Calculated properties

## indium gallium tungsten oxide (InGaW3O12) (No. 198)
PBEsol results
volume: 18 Å³/atom